revPBE+D3 predicts that C15 CeAl2 has a modulus of elasticity in shear (isotropic) of 53.9 GPa, a Young's modulus (isotropic average) of 132 GPa, an aggregate Poisson's ratio of 0.224, an elastic constant C11 of 176 GPa, an elastic constant C12 of 31.7 GPa and an elastic constant C13 of 31.7 GPa. As measured, CeAl2 (Fd-3m) has a Poisson's ratio of 0.168.